Calculated properties

ωB97M-V/SMD//B3LYP-D4 with no outer waters gives the [MoO2(C3H2O4)(C3H3O4)(H2O)]⁻ anion in water (distorted octahedral, singlet, ligand bound by 3 carboxyl O, protonated at carboxyl O; ligand, in any protonation state: malonate) an IAO charge on Mo of 1.87 e, a net charge on the C3H2O4 ligand from IAO population analysis of -1.24 e, a net charge on the C3H3O4 ligand from IAO population analysis of -0.55 e, an avg. O(oxo) IAO charge of -0.57 e, an IAO fragment charge of coordinated H2O of 0.06 e and an IAO charge on the most positive H of 0.425 e.